## α-cristobalite SiO2(101) with 4.9 single silanols per nm², C atom (in C8H21HfN2S; bonded to 2 H, N and C; one of 4 alike) of the adsorbed product of the step O-Hf(NEt2)3* + H2S → O-Hf(NEt2)2(SH)* + HNEt2 (earlier: Hf(NEt2)4 binds at O-H and loses NEt2 as HNEt2), coverage 0.61 per nm²
r2SCAN on r2SCAN+rVV10 geometries results
remark: the product may have lower forms
ground-state QTAIM charge of C: 0.44 e
final-state partial charge on C from Bader analysis, including the charge of the core hole: -0.73 e
extra electrons in the adsorbate's Bader volumes with the core hole relative to the ground state (overestimate of charge transfer): 0.07
max–min spread in initial-state C 1s chemical shifts among like atoms: 0.32 eV

## amorphous Al2O3 with 7.2 OH per nm², C atom (bonded to 3 H and C; one of 4 alike) of intact adsorbed SiH2(NEt2)2, coverage 0.45 per nm²
r2SCAN on r2SCAN+rVV10 geometries results
remark: one small patch, and a learned potential made the glass; the surface is metastable, as it has a lower form
ground-state QTAIM charge of C: -0.01 e
final-state partial charge on C from Bader analysis, including the charge of the core hole: -1.12 e
extra electrons in the adsorbate's Bader volumes with the core hole relative to the ground state (overestimate of charge transfer): 0.06
max–min spread in initial-state C 1s chemical shifts among like atoms: 0.30 eV

## clean TiN(100) surface, C atom (in C2H6N; bonded to 3 H and N; one of 2 alike) of the adsorbed product of the step Sn(NMe2)4 → Sn(NMe2)3* + NMe2*, surface coverage 0.86 nm⁻²
r2SCAN on r2SCAN+rVV10 geometries results
remark: the product may have lower forms
ground-state QTAIM charge of C: 0.38 e

## H-terminated diamond(111) surface, one H atom per outermost C atom, surface C atom (bonded to 3 C, and to Mo of the adsorbate; 0.1 Å above the adsorbate-free surface's top heavy atom) beside the adsorbed product of the step C-H* + MoO2Cl2 → C-MoO2Cl* + HCl, surface coverage 1.14 nm⁻²
r2SCAN on r2SCAN+rVV10 geometries results
remark: the product may have lower forms
ground-state QTAIM charge of C: -0.32 e
final-state partial charge on C from Bader analysis, including the charge of the core hole: -1.09 e

## 4H-silicon carbide, Ag at the Si position (AgSi), 4H polytype, charge -3, on the Si site with 4 C at 1.88 to 1.89 Å, atom: C with 3 Si at 1.79 Å and 1 Ag at 2.14 Å, 2.1 Å from the defect
r2SCAN results
C Bader charge q (ground state): -2.56 e
change in C Bader charge relative to the perfect crystal: 0.17 e

## monoclinic HfO2(001) between Ti3AlC(001) electrodes, C atom (bonded to 1 Si at 1.99 Å and 5 Ti at 2.01 to 2.10 Å; bonded to the added Si; 2.0 Å into the electrode from the electrode's outer plane) at Si on Ti's site (in the electrode's outer plane) in a stack
r2SCAN results
remark: one small model of the interface; atoms move off their sites; the stack's own moments are left out
ground-state QTAIM charge of C: -2.43 e

## hydroxylated β-Ga2O3(010), with 5.8 terminal OH and 5.8 bridging OH per nm², C atom (in C5H7O2; bonded to O and 2 C; one of 2 alike) of reacted acetylacetone (enol) (split into C5H7O2 (on Ga) and H (on O)), coverage 0.73 per nm²
r2SCAN on r2SCAN+rVV10 geometries results
remark: other products may be lower
ground-state QTAIM charge of C: 0.84 e
final-state partial charge on C from Bader analysis, including the charge of the core hole: -0.36 e
extra electrons in the adsorbate's Bader volumes with the core hole relative to the ground state (overestimate of charge transfer): 0.19
max–min spread in initial-state C 1s chemical shifts among like atoms: 0.07 eV

## pristine Pd(111), C atom (bonded to H, 2 C and Ru, and to Pd of the surface) of intact adsorbed Ru(EtCp)2, surface coverage 0.95 nm⁻²
r2SCAN on r2SCAN+rVV10 geometries results
remark: partly dissociated, with a bond stretched by over 18%
ground-state QTAIM charge of C: -0.14 e
final-state partial charge on C from Bader analysis, including the charge of the core hole: -1.21 e
extra electrons in the adsorbate's Bader volumes with the core hole relative to the ground state (overestimate of charge transfer): 0.81

## hydroxylated monoclinic HfO2(-111), with 2.3 terminal OH and 2.3 bridging OH per nm², C atom (in C4H10Ga; bonded to 2 H, C and Ga; one of 2 alike) of the adsorbed product of the step O-H* + GaEt3 → O-GaEt2* + C2H6, coverage 0.76 per nm²
r2SCAN on r2SCAN+rVV10 geometries results
remark: the product may have lower forms
ground-state QTAIM charge of C: -0.32 e
final-state partial charge on C from Bader analysis, including the charge of the core hole: -1.17 e
extra electrons in the adsorbate's Bader volumes with the core hole relative to the ground state (overestimate of charge transfer): 0.14
max–min spread in initial-state C 1s chemical shifts among like atoms: 0.35 eV

## Si(100)-(2×1), with one F on each dimer atom, C atom (in C2H5; bonded to 3 H and C) of reacted AlEt3 (split into C4H10AlF (with F from the slab, on F) and C2H5 (on Si)), coverage 0.85 per nm²
r2SCAN on r2SCAN+rVV10 geometries results
remark: other products may be lower
ground-state QTAIM charge of C: 0.07 e
final-state partial charge on C from Bader analysis, including the charge of the core hole: -1.10 e
extra electrons in the adsorbate's Bader volumes with the core hole relative to the ground state (overestimate of charge transfer): 0.20

## bixbyite (Ia-3) In2O3 with a hydroxylated (111) face carrying bridging OH at an areal density of 3.4 nm⁻², C atom (in C12H33HfN4; bonded to 3 H and C; one of 4 alike) of reacted Hf(NEtMe)4 (turned into C12H33HfN4 (with H from the slab, on O)), surface coverage 0.56 nm⁻²
r2SCAN on r2SCAN+rVV10 geometries results
remark: other products may be lower
ground-state QTAIM charge of C: -0.05 e
final-state partial charge on C from Bader analysis, including the charge of the core hole: -1.12 e
extra electrons in the adsorbate's Bader volumes with the core hole relative to the ground state (overestimate of charge transfer): 0.09
max–min spread in initial-state C 1s chemical shifts among like atoms: 0.09 eV

## CoSi2(111) without adsorbates, its outer trilayer consisting of one Co plane between two Si planes, C atom (bonded to H and 2 C; one of 4 alike) of intact adsorbed HfCp(NMe2)3, surface coverage 0.91 nm⁻²
r2SCAN on r2SCAN+rVV10 geometries results
remark: partly dissociated, with a bond stretched by over 18%; the hole is probably overscreened in this small cell; a charge-transfer final state, so the main line may lie higher
final-state partial charge on C from Bader analysis, including the charge of the core hole: -1.25 e
extra electrons in the adsorbate's Bader volumes with the core hole relative to the ground state (overestimate of charge transfer): 0.67

## Ir(111)-(2×2)-O (θ = 1/4, fcc sites), C atom (bonded to 3 C, and to O of the surface) of intact adsorbed (1,3-cyclohexadiene)(methylcyclopentadienyl)iridium, surface coverage 0.98 nm⁻²
r2SCAN on r2SCAN+rVV10 geometries results
remark: partly dissociated, with a bond stretched by over 18%; a bond of the surface opens
ground-state QTAIM charge of C: 0.49 e
final-state partial charge on C from Bader analysis, including the charge of the core hole: -0.57 e
extra electrons in the adsorbate's Bader volumes with the core hole relative to the ground state (overestimate of charge transfer): 1.11

## OH/H2O-terminated AlN(0001) (3:1, one adsorbate on each top Al atom), C atom (in C2H3O2; bonded to 2 O and C) of reacted acetic acid (split into C2H3O2 (on Al) and H (on O)), surface coverage 1.00 nm⁻²
r2SCAN on r2SCAN+rVV10 geometries results
remark: the slab has an unscreened polarization field; the surface is metastable, as it has a lower form; other products may be lower; less sure, as electrons probably drifted into a level that the hole pulls down
final-state partial charge on C from Bader analysis, including the charge of the core hole: 0.51 e
extra electrons in the adsorbate's Bader volumes with the core hole relative to the ground state (overestimate of charge transfer): 0.22

## pristine (0001) facet of β-phase Si3N4, C atom (in C6H14NSi; bonded to 2 H and C, and to Si of the surface; C-C 1.58 Å, C-surface Si 1.88 Å) of reacted SiH3(NiPr2) (split into C6H14NSi (on N and Si), H (on Si) and 2 × H (on N)), surface coverage 0.67 nm⁻²
r2SCAN on r2SCAN+rVV10 geometries results
remark: the surface is metastable, as it has a lower form; other products may be lower
ground-state QTAIM charge of C: -0.69 e
final-state partial charge on C from Bader analysis, including the charge of the core hole: -1.36 e
extra electrons in the adsorbate's Bader volumes with the core hole relative to the ground state (overestimate of charge transfer): 0.25

## clean monoclinic ZrO2(-111) surface, C atom (bonded to H, C and 2 Co) of intact adsorbed dicobalt hexacarbonyl tert-butylacetylene, surface coverage 0.75 nm⁻²
r2SCAN on r2SCAN+rVV10 geometries results
remark: at best metastable, as a reacted form is lower; less sure, as electrons probably drifted into a level that the hole pulls down
final-state partial charge on C from Bader analysis, including the charge of the core hole: -1.24 e
extra electrons in the adsorbate's Bader volumes with the core hole relative to the ground state (overestimate of charge transfer): 0.16

## clean anatase TiO2(101) surface, C atom (bonded to O and 2 C) of intact adsorbed acetone, surface coverage 0.86 nm⁻²
r2SCAN on r2SCAN+rVV10 geometries results
ground-state QTAIM charge of C: 0.96 e

## clean (001)-oriented C54 TiSi2 surface, C atom (bonded to 3 H and C, and to Ti of the surface) of intact adsorbed SiH3(NiPr2), surface coverage 0.64 nm⁻²
r2SCAN on r2SCAN+rVV10 geometries results
remark: the thin slab distorts; the surface is metastable, as it has a lower form; a bond of the surface opens
ground-state QTAIM charge of C: -0.07 e
final-state partial charge on C from Bader analysis, including the charge of the core hole: -1.14 e
extra electrons in the adsorbate's Bader volumes with the core hole relative to the ground state (overestimate of charge transfer): 0.44

## fluorinated wurtzite ZnO(10-10) slab, 11.9 F per nm², C atom (in C5HF6O2; bonded to H and 2 C) of reacted hexafluoroacetylacetone (enol) (split into C5HF6O2 (on Zn) and H (on O)), surface coverage 0.75 nm⁻²
r2SCAN on r2SCAN+rVV10 geometries results
remark: the surface is metastable, as it has a lower form; other products may be lower
ground-state QTAIM charge of C: -0.03 e
final-state partial charge on C from Bader analysis, including the charge of the core hole: -1.26 e
extra electrons in the adsorbate's Bader volumes with the core hole relative to the ground state (overestimate of charge transfer): 0.19

## clean NiSi(010) surface (indexed in Pnma with b as the shortest axis), C atom (bonded to 2 H, N and C; one of 2 alike) of intact adsorbed SiH3(NEt2), surface coverage 0.89 nm⁻²
r2SCAN on r2SCAN+rVV10 geometries results
remark: the thin slab distorts; the surface is metastable, as it has a lower form
ground-state QTAIM charge of C: 0.28 e
final-state partial charge on C from Bader analysis, including the charge of the core hole: -0.80 e
extra electrons in the adsorbate's Bader volumes with the core hole relative to the ground state (overestimate of charge transfer): 0.48
max–min spread in initial-state C 1s chemical shifts among like atoms: 0.14 eV

## pristine Mo(110), C atom (bonded to 2 H and 2 C) of intact adsorbed Si(nPr)(OMe)3, surface coverage 0.65 nm⁻²
r2SCAN on r2SCAN+rVV10 geometries results
remark: at best metastable, as a reacted form is lower
ground-state QTAIM charge of C: 0.05 e